Computed values

| Formula | Symmetry | System | Functional | Result | lab value |
|---|---|---|---|---|---|
| CdS | P63mc | on the lattice of CdSe | DFT-PBE | lowest zone-centre optic mode frequency (negative when imaginary) 49.49 cm-1 | - |
| WMoAl10 | P312 | - | EAM (force field) | lowest zone-centre optic mode frequency (negative when imaginary) 46.15 cm-1 | - |
| NiO | P42/mmc | +1% uniaxial strain along [100] | DFT-PBE | lowest zone-centre optic mode frequency (negative when imaginary) 207.6 cm-1 | - |
| zinc-blende SiC | - | uniaxial [110] strain of +3%, laterally clamped | DFT-PBE | lowest zone-centre optic mode frequency (negative when imaginary) 728.5 cm-1; mean electronic dielectric constant ε∞ 7.108; n_avg (long-wavelength limit, mean over directions) 2.666 | unstrained SiC (3C, F-43m): electronic permittivity 6.5, refractive index 2.55 (300 K, infrared) |